Relaxed structures from a DFT study of the aqueous cleavage of the Sn-O bond of SnF3-OSi(OH)3 (a cluster model of a silicate of Sn) by HF with H3O⁺; 3 further explicit waters, its parts already together

They can include metastable forms and fragments. Learned potentials proposed many of the starting structures.

The reactants' complex (4 F, 13 H, 8 O, 1 Si and 1 Sn atoms, charge +1, singlet), relaxed in B3LYP-D4 in a continuum of water:
27
pbc="F F F"
O -3.052 -0.755 -0.468
Si -1.548 -1.132 0.019
O -0.849 -1.92 -1.25
O -1.536 -2.035 1.395
O -0.6 0.137 0.324
Sn 0.87 0.645 1.623
F 2.364 1.071 2.836
F -0.383 1.663 2.763
F 2.184 -0.355 0.463
F 1.133 0.936 -3.282
O -0.253 2.036 -1.622
O 1.562 -1.202 -1.867
O 1.348 2.394 0.471
O 0.55 -1.17 2.741
H -3.695 -0.396 0.163
H -1.318 -2.601 -1.757
H -2.015 -2.876 1.467
H 0.528 1.43 -2.635
H -0.647 1.335 -1.048
H 1.888 -0.867 -0.972
H -0.974 2.611 -1.928
H 1.466 -0.403 -2.465
H 0.622 -1.556 -1.703
H 1.339 3.241 0.951
H 0.795 2.505 -0.354
H 0.486 -1.073 3.709
H -0.265 -1.661 2.428

The products' complex (4 F, 13 H, 8 O, 1 Si and 1 Sn atoms, charge +1, singlet), relaxed in B3LYP-D4 in a continuum of water:
27
pbc="F F F"
O 3.623 1.855 0.375
Si 2.246 1.045 0.102
O 2.678 -0.519 -0.187
O 1.255 1.082 1.379
O 1.377 1.657 -1.159
Sn -2.443 0.27 -0.749
F -3.434 -1.395 -0.381
F -3.296 0.61 -2.493
F -0.97 -0.782 -1.62
F -3.711 1.414 0.238
O 0.75 -2.261 -0.468
O -0.571 -2.368 1.768
O -1.363 0.039 1.115
O -1.214 2.003 -0.97
H 3.615 2.822 0.445
H 3.47 -0.725 -0.711
H 0.33 0.773 1.284
H -0.078 -2.406 2.606
H 1.554 -1.659 -0.34
H -1.13 -0.907 1.396
H 0.076 -1.718 -0.984
H -1.247 -3.066 1.822
H 0.323 -2.407 0.44
H 1.734 1.651 -2.062
H -1.831 0.447 1.868
H -1.523 2.666 -1.612
H -0.221 1.881 -1.102

An intermediate (4 F, 13 H, 8 O, 1 Si and 1 Sn atoms, charge +1, singlet), relaxed in B3LYP-D4 in a continuum of water:
27
pbc="F F F"
O -1.486 1.458 -0.841
Si -0.081 1.755 -0.022
O -0.498 2.747 1.203
O 1.013 2.518 -1.011
O 0.551 0.371 0.418
Sn 1.314 -1.46 0.25
F 2.751 -1.032 1.545
F 1.937 -3.341 0.191
F 2.526 -1.014 -1.315
F -0.124 -2.004 -1.074
O 2.967 1.317 -2.108
O -2.487 -1.211 1.846
O -2.412 -0.957 -0.737
O 0.039 -2.035 1.884
H -2.065 2.186 -1.115
H 0.191 3.121 1.774
H 0.857 3.432 -1.3
H -3.117 -1.83 2.252
H -0.915 -1.721 1.887
H 2.186 1.858 -1.702
H 2.895 1.359 -3.08
H 2.824 0.347 -1.821
H -2.62 -0.361 2.3
H -2.561 -1.08 0.261
H -1.559 -1.46 -0.94
H 0.032 -2.984 2.102
H -2.157 0.021 -0.845

An intermediate (4 F, 13 H, 8 O, 1 Si and 1 Sn atoms, charge +1, singlet), relaxed in B3LYP-D4 in a continuum of water:
27
pbc="F F F"
O -1.837 0.535 1.661
Si -0.272 0.409 2.131
O 0.351 1.759 2.754
O -0.182 -0.85 3.142
O 0.525 0.073 0.691
Sn 1.612 1.296 -0.729
F 2.575 2.42 -2.028
F -0.125 2.212 -1.126
F 1.921 2.565 0.777
F 3.194 0.2 -0.314
O 0.293 -2.392 0.056
O -2.275 0.797 -0.918
O 1.074 -0.05 -2.282
O -1.191 -1.294 -1.935
H -2.552 0.655 2.307
H 0.96 2.283 2.187
H 0.619 -0.996 3.67
H 0.488 -0.923 0.415
H -0.016 -2.938 0.799
H -1.957 -0.086 -1.331
H 1.113 -2.812 -0.256
H -2.255 0.671 0.082
H -1.532 1.444 -1.102
H 1.755 -0.7 -2.532
H 0.187 -0.541 -2.226
H -1.608 -1.814 -2.642
H -0.864 -1.924 -1.25

The products' complex (4 F, 13 H, 8 O, 1 Si and 1 Sn atoms, charge +1, singlet), relaxed in B3LYP-D4 in a continuum of water:
27
pbc="F F F"
O -2.439 -0.045 1.366
Si -1.286 -0.829 2.251
O -0.133 0.147 2.828
O -2.084 -1.561 3.461
O -0.558 -1.861 1.194
Sn 2.045 0.688 -0.729
F 2.101 0.887 -2.686
F 0.441 1.898 -0.679
F 1.964 0.619 1.261
F 3.703 -0.378 -0.696
O 3.211 2.503 -0.481
O -1.915 0.949 -0.989
O 0.861 -1.046 -0.899
O -1.174 -0.949 -2.608
H -3.11 0.489 1.822
H 0.644 0.375 2.267
H -1.594 -1.961 4.195
H -1.056 -2.625 0.86
H 4.029 2.42 0.044
H -1.752 0.19 -1.644
H 3.449 2.983 -1.297
H -2.17 0.547 -0.093
H -1.018 1.386 -0.861
H 0.387 -1.36 -0.072
H 0.165 -1.039 -1.621
H -1.016 -0.662 -3.524
H -1.697 -1.766 -2.669

The reactants' complex (4 F, 13 H, 8 O, 1 Si and 1 Sn atoms, charge +1, singlet), relaxed in B3LYP-D4 in a continuum of water:
27
pbc="F F F"
O -2.299 0.249 -0.269
Si -1.768 1.646 0.362
O -1.914 1.789 1.975
O -2.399 2.905 -0.413
O -0.079 1.691 0.221
Sn 1.349 0.358 1.2
F 2.65 1.812 1.04
F 2.539 -0.84 2.19
F -0.222 -0.845 1.284
F 2.591 -2.817 -0.971
O -0.262 -0.679 -2.257
O 0.534 -3.303 -2.091
O 1.817 -0.342 -0.715
O 0.579 1.299 2.98
H -2.01 -0.564 0.184
H -2.751 1.635 2.442
H -2.614 2.874 -1.359
H 1.698 -3.081 -1.445
H -0.258 -0.263 -3.135
H 0.329 2.43 -0.27
H -1.084 -0.383 -1.821
H 0.107 -2.415 -2.19
H -0.072 -3.836 -1.55
H 1.016 -0.393 -1.34
H 2.235 -1.251 -0.744
H 0.671 0.787 3.806
H -0.381 1.537 2.887
